LaAuGa2 (space group Cmcm) by r²SCAN -> orbital-resolved DOS at EF for La 5d (eV⁻¹ per La atom) 0.38, orbital-resolved DOS at EF for La 4f (eV⁻¹ per La atom) 0.067, orbital-resolved DOS at EF for Au 5d (eV⁻¹ per Au atom) 0.070, orbital-resolved DOS at EF for Ga 4s (eV⁻¹ per Ga atom) 0.034, orbital-resolved DOS at EF for Ga 4p (eV⁻¹ per Ga atom) 0.18